rhombohedral Sc2PdAl3 (space group R-3m, #166) by DFT (r2SCAN) → energy width ΔE of the hyperbolic window 0.00 eV, ⟨ε2^inter⟩ (800–2500 nm) 35